Simulation summary

Task: estimate the r²SCAN on HSE06 geometries result for a W atom occupying a Si lattice site in 4H-SiC (4H polytype, charge 0, spin 1, on the quasi-cubic site of Si, about C3v symmetry, nucleus: Si with 4 C at 1.87 to 1.89 Å, 3.2 Å from the atom with the most spin, mean of 3 alike).
Answer: spin density integrated over the atom's Voronoi cell 0.024 electrons

Q: What does PBEsol on HSE06 geometries give for F on O's site next to a vacancy of Si in Si2N2O (Cmc21) (charge -2, spin 1/2, about C1 symmetry, nucleus: Si with 3 N at 1.63 to 1.79 Å and 1 O at 1.66 Å, 4.46 Å from the atom with the most spin)?
A: The spin density integrated over the atom's Voronoi cell is 0.009 electrons.

Task: estimate the PBEsol on HSE06 geometries result for the H interstitial complexed with a La atom occupying a Hf lattice site in monoclinic HfO2 (P21/c) (charge +1, spin 1/2, about C1 symmetry, nucleus: La with 7 O at 2.28 to 2.45 Å and 1 H at 2.85 Å, part of the defect, 2.34 Å from the atom with the most spin).
Answer: spin density integrated over the atom's Voronoi cell 0.029 electrons

Task: estimate the HSE06 result for the H interstitial complexed with the Fe interstitial in Si (charge 0, spin 3/2, about Cs symmetry, nucleus: Si with 3 Si at 2.36 to 2.42 Å and 1 Fe at 2.44 Å, 2.44 Å from the atom with the most spin).
Answer: spin density integrated over the atom's Voronoi cell 0.084 electrons, atomic s spin population ρs (PAW sphere) 0.006 electrons, p-orbital spin population in the atom's PAW sphere 0.031 electrons and integrated d spin density inside the atomic PAW sphere -0.003 electrons

Task: estimate the HSE06 result for a Mg atom occupying a Sn lattice site in rutile SnO2 (P42/mnm) (charge -1, spin 1/2, about Cs symmetry, nucleus: Sn with 6 O at 1.99 to 2.17 Å, 2.17 Å from the atom with the most spin).
Answer: spin density integrated over the atom's Voronoi cell -0.006 electrons, atomic s spin population ρs (PAW sphere) -0.003 electrons, p-orbital spin population in the atom's PAW sphere -0.006 electrons, integrated d spin density inside the atomic PAW sphere -0.003 electrons and atomic f spin population ρf (PAW sphere) 0.001 electrons

Q: What does r²SCAN on HSE06 geometries give for a Hf atom occupying a Si lattice site in β-Si3N4 (P63/m) (charge -1, spin 1/2, about Cs symmetry, nucleus: Si with 4 N at 1.68 to 1.78 Å, 2.9 Å from the atom with the most spin, mean of 2 alike)?
A: The spin density integrated over the atom's Voronoi cell is 0.108 electrons.

Task: estimate the r²SCAN on HSE06 geometries result for a C atom occupying an Al lattice site in corundum (Al2O3) (charge 0, spin 1/2, about C3 symmetry, nucleus: Al with 6 O at 1.76 to 2.19 Å, 2.95 Å from the atom with the most spin, mean of 3 alike).
Answer: spin density integrated over the atom's Voronoi cell 0.003 electrons

Task: estimate the PBEsol on HSE06 geometries result for the H interstitial complexed with a Si vacancy in zinc-blende SiGe (an ordered alloy, charge -2, spin 1/2, about Cs symmetry, nucleus: Si with 4 Ge at 2.40 Å, 6.19 Å from the atom with the most spin, mean of 2 alike).
Answer: spin density integrated over the atom's Voronoi cell 0.009 electrons

Q: What does r²SCAN on HSE06 geometries give for a Si vacancy complexed with a Zr atom occupying a Si lattice site in quartz (SiO2) (P3221) (charge -1, spin 1/2, about C1 symmetry, nucleus: Si with 4 O at 1.61 Å, 3.26 Å from the atom with the most spin)?
A: The spin density integrated over the atom's Voronoi cell is 0.000 electrons.

Task: estimate the PBEsol on HSE06 geometries result for a Cu atom occupying a Zr lattice site in monoclinic ZrO2 (P21/c) (charge +1, spin 1, about C1 symmetry, nucleus: Zr with 7 O at 2.04 to 2.36 Å, 2.36 Å from the atom with the most spin) (remark: a lower, rearranged state exists).
Answer: spin density integrated over the atom's Voronoi cell -0.015 electrons

Task: estimate the DD-PBE0 on HSE06 geometries result for a vacancy of Ge in diamond-cubic Ge (Fd-3m) (at the measured lattice, charge -3, spin 1/2, about C1 symmetry, nucleus: Ge with 3 Ge at 2.49 to 2.54 Å, 3.19 Å from the atom with the most spin) (remark: probably depends on the cell's size; sensitive to the k-mesh).
Answer: spin density integrated over the atom's Voronoi cell 0.099 electrons

Q: What does r²SCAN on HSE06 geometries give for a N atom occupying an O lattice site in cubic Y2O3 (charge +2, spin 1/2, about C1 symmetry, nucleus: Y with 6 O at 2.16 to 2.56 Å, 3.43 Å from the atom with the most spin, mean of 2 alike)?
A: The spin density integrated over the atom's Voronoi cell is 0.004 electrons.